C24H32CoN10O10 in P-1 / r²SCAN+rVV10 / formation enthalpy: -0.38 eV per atom